DFT results

YAg₂BiS₄ in P2/m, no. 10 was studied in r²SCAN, where its DOS effective mass md* of the conduction band equals 0.30 m_e, its effective DOS Nc (T = 300 K) equals 4.2e+18 per cm³, its energy of the next conduction band above the lowest one equals 0.99 eV, its effective hole mass equals 0.29 m_e, its mdh* equals 0.40 m_e and its effective density of states at the valence band edge at 300 K equals 6.3e+18 per cm³.

Sn₃Sb₄ in P4̄3m, no. 215 was studied in r2SCAN+rVV10, where its DOS effective mass md* of the conduction band equals 0.41 m_e, its effective DOS Nc (T = 300 K) equals 6.6e+18 per cm³, its energy of the next conduction band above the lowest one equals 0.00 eV, its effective hole mass equals 0.34 m_e, its mdh* equals 2.1 m_e and its effective density of states at the valence band edge at 300 K equals 7.6e+19 per cm³.

Within r2SCAN+U, MnTiTeO₆ in P3̄1c, no. 163 is found to have a DOS effective mass md* of the conduction band of 1.5 m_e, an effective DOS Nc (T = 300 K) of 4.5e+19 per cm³, a separation between the lowest conduction band and the next one of the same spin of 0.00 eV, an effective hole mass of 5.4 m_e, a mdh* of 9.5 m_e and an effective density of states at the valence band edge at 300 K of 7.4e+20 per cm³.

Within r2SCAN+rVV10, CsGdMgTe3 in Cmcm is found to have a DOS effective mass md* of the conduction band of 19 m_e, an effective DOS Nc (T = 300 K) of 2.1e+21 per cm³, a separation between the lowest conduction band and the next one of the same spin of 0.00 eV, an effective hole mass of 0.66 m_e, a mdh* of 1.0 m_e and an effective density of states at the valence band edge at 300 K of 2.7e+19 per cm³.

Within r2SCAN+U+rVV10, KMn₂VCl₈ in C2/m, no. 12 is found to have a DOS effective mass md* of the conduction band of 9.8 m_e, an effective DOS Nc (T = 300 K) of 7.7e+20 per cm³, a separation between the lowest conduction band and the next one of the same spin of 1.26 eV, an effective hole mass of 6.4 m_e, a mdh* of 5.9 m_e and an effective density of states at the valence band edge at 300 K of 3.6e+20 per cm³.

CaMgTaN3 in P21/m was studied in r²SCAN, where its DOS effective mass md* of the conduction band equals 0.79 m_e, its effective DOS Nc (T = 300 K) equals 1.8e+19 per cm³, its energy of the next conduction band above the lowest one equals 0.94 eV, its effective hole mass equals 0.95 m_e, its mdh* equals 1.8 m_e and its effective density of states at the valence band edge at 300 K equals 6e+19 per cm³.

K₂B₂S₅ in Pnma, no. 62 was studied in r2SCAN+rVV10, where its DOS effective mass md* of the conduction band equals 4.2 m_e, its effective DOS Nc (T = 300 K) equals 2.1e+20 per cm³, its energy of the next conduction band above the lowest one equals 0.00 eV, its effective hole mass equals 2.5 m_e, its mdh* equals 6.0 m_e and its effective density of states at the valence band edge at 300 K equals 3.7e+20 per cm³.

Within r2SCAN+rVV10, C14H12N2O in P-1 is found to have a DOS effective mass md* of the conduction band of 5.0 m_e, an effective DOS Nc (T = 300 K) of 2.8e+20 per cm³, an energy of the next conduction band above the lowest one of 0.25 eV, an effective hole mass of 8.5 m_e, a mdh* of 7.1 m_e and an effective density of states at the valence band edge at 300 K of 4.8e+20 per cm³.